crystal; space group; case; functional; remark; result
orthorhombic BaAg3F6(021) surface; Cmmm, No. 65; -; the study of adsorption in HSE06+D4 (starting from r²SCAN's structures); -; HSE06-D4 adsorption energy of CO -0.24 eV
HfAu2; I4/mmm; -; r2SCAN; the magnetic order is undecided; "largest atom-resolved magnetic moment 0.09 μB; Js 0.04 T; absolute spin polarisation at the Fermi level 27 %; energy gain of the FM state over the most stable alternative spin configuration 4 meV per magnetic atom"
tetragonal MnBe15Sn16P32; P-4, No. 81; -; r2SCAN; -; mean atomic volume 20.1 Å3/atom
cubic Mn3GeC(310) surface; Pm-3m, No. 221; -; r2SCAN; -; γ_surf 1.53 J m-2
orthorhombic CaTb2Se4; Pnma, No. 62; -; r²SCAN+rVV10; -; E_f -2.24 eV per atom
rhombohedral Ca7PbZr8(BO3)16; R-3, No. 148; -; PBE0; -; E_f -3.00 eV per atom
monoclinic Ba2SrUO6; P21/c, No. 14; -; r2SCAN; -; magnetic moment per atom 0.00 μB per atom
tetragonal CuGa2AsTe2; I-4m2, No. 119; -; r²SCAN+rVV10; -; mean atomic volume 25.4 Å3/atom
orthorhombic La5NiAu2; Pbam, No. 55; -; r²SCAN+rVV10; -; "elongation of the equilibrium crystal shape 1.06; equilibrium morphology flatness 1.075; Wulff area fraction of the main facet family 23 %; weighted surface energy of the Wulff shape 0.97 J m-2; E_form (5 nm NP) -0.282 eV per atom; Wulff shape sphericity Ψ 0.95"
monoclinic U2V2O11; P21/c, No. 14; -; HSE06; -; calculated bandgap energy 4.21 eV
monoclinic BaRh2Si2; P21/c, No. 14; -; r2SCAN; -; "density 6.49 g/cc; E_hull (compound itself excluded from the hull) -111 meV/atom; cohesive energy per atom 5.41 eV per atom; DOS at the Fermi level 0.32 per eV per atom"
Ba7Sr8MoO16; C2/m; -; r2SCAN; -; bulk elastic modulus 81 GPa
rhombohedral Hf2C; R-3m, No. 166; -; r2SCAN; -; "density 12.50 g/cc; cohesive energy per atom 7.52 eV per atom; DOS at the Fermi level 0.651 per eV per atom"
tetragonal InBi2Te(110) surface; P4/mmm, No. 123; -; r²SCAN+rVV10; -; γ_surf 0.37 J m-2
LaBiSe; P4/nmm; neutral Se vacancy; r²SCAN+rVV10; -; ΔM_tot per vacancy 0.00 μB
tetragonal Rb2ZnGeSe4; I-42m, No. 121; -; HSE06; -; "calculated minimum direct band gap 3.06 eV; calculated SOC-corrected band gap 2.58 eV"